A neutral gold-on-magnesium antisite defect (next to 2 Au and 10 Mg) in Mg7Au [No. 225] (64-atom cell) was studied in r2SCAN, where its average outward displacement of the defect's nearest neighbors equals -0.065 angstrom and its largest displacement of a host atom equals 0.258 angstrom. A neutral scandium-site vacancy (site 3 of 3) in Sc5Ru4Ga [No. 123] (40-atom cell, from the pure elements) was studied in r2SCAN+rVV10, where its E_f equals 3.65 eV. Within r2SCAN, a neutral gold-site vacancy in NiAu2Sb6 [No. 162] (27-atom cell, from the pure elements) is found to have an E_f of 0.85 eV. Within TASK, a neutral hydrogen-site vacancy (site 2 of 2) in H2CuSeO5 [No. 2] (36-atom cell) is found to have a net spin magnetisation per cell of 3 μB and a maximum atom-resolved spin moment of 0.784 μB. Tungsten on the chromium site in SrMnCr2O8 [No. 147] (1 in 6) was studied in AM05 (remark: not the ground state), where its calculated highest occupied to lowest unoccupied eigenvalue gap equals 0.800 eV. Within PET-OMat-S (machine-learned potential), phosphorus on the nitrogen site in RuCd2C6N6 [No. 162] (1 in 18) is found to have a ΔE_sub of 2.68 eV. NaCd2InS4 [No. 121] was studied in r2SCAN, where its mean atomic volume equals 26.0 Å^3/atom. A (010) slab of ordered In0.25Ga0.75As0.25Sb0.75 [No. 8] (11.0 Å film) was studied in HSE06, where its vacuum work function equals 4.36 eV. A sheet of H4Al2Si2O9 [P1] (1 layer) was studied in rev-vdW-DF2 (remark: doubtful), where its conduction band minimum below the vacuum level equals 4.44 eV. ordered Ge2.5Si1.5C [No. 44] was studied in r2SCAN, where its mean atomic volume equals 17.0 Å^3/atom. Within HISS, a thin (10-11)-oriented layer of SrZn2 (about 14 Å thick, with Eu for the outermost Sr) is found to have a DOS near E_F (about ±0.2 eV) of 0.569 states/eV per atom, a spin polarization P close to the Fermi level of 1.53 % and a maximum atom-resolved spin moment of 7.081 μB. Within r2SCAN, Au6ZnCu [No. 123] is found to have a mean atomic volume of 16.4 Å^3/atom. Within PBEsol, Cu substituting for Co (8-fold site) in FeCo3Al2 [P4/mmm] (1 in 12) is found to have a cell parameter a of 2.839 angstrom, a c-axis lattice parameter of 8.463 angstrom, a mean distance between the dopant and its 8 nearest neighbours of 2.500 angstrom and a ΔV_atom/V_atom of 1.249 %. La3Fe2Sn7 [No. 10] was studied in r2SCAN, where its DOS near E_F (about ±0.4 eV) equals 0.574 states/eV per atom, its spin polarization P close to the Fermi level equals -38.72 % and its maximum atom-resolved spin moment equals 2.125 μB. RuInPb [No. 74] was studied in PBEsol, where its bulk modulus B equals 100 GPa. The (11-20) surface of B5PAs3Sb [R3m] (3.4 Å film) was studied in r2SCAN, where its mean nearest-neighbour (NN) spacing equals 1.960 angstrom, its film thickness (nucleus to nucleus) equals 2.578 angstrom and its shortest interatomic distance equals 1.837 angstrom. A (11-20) slab of ordered YTe0.5S0.5 [No. 194] (10.0 Å film) was studied in PBEsol, where its DOS near E_F (about ±0.2 eV) equals 0.603 states/eV per atom. Within SevenNet-0+D3(BJ) (machine-learned potential), InAl2Se3 [C2/m] is found to have a mean atomic volume of 25.6 Å^3/atom. Within r2SCAN, Rb3KZn2SnPb [Pm] is found to have a ΔE_f of -0.22 eV per atom. Within MEAM (force field), V2Pt3 [No. 139] is found to have a softest optical mode frequency at q = 0 (negative if unstable) of 97.53 cm⁻¹. Within r2SCAN, CrIr3 [No. 221] is found to have a DOS near E_F (about ±0.4 eV) of 0.701 states/eV per atom, a spin polarization P close to the Fermi level of 34.98 %, a G_VRH of 218.0 GPa, a Young's modulus E in the Hill approximation of 530.9 GPa, an elastic tensor component C11 of 532.7 GPa and an elastic tensor component C12 of 203.8 GPa. Within LDA, a (010) slab of RbBr2Cl [No. 8] (5.1 Å film) (remark: doubtful: it includes the strain energy of another functional's geometry) is found to have a surface energy γ of 0.13 J/m². Magnesium on the silver site (next to 6 Al and 3 Y) in YAgAl [No. 157] (1 in 9) was studied in r2SCAN+rVV10, where its ΔE_sub equals 0.83 eV. WRuNi2 [No. 123] was studied in HSE06, where its mean atomic volume equals 12.3 Å^3/atom.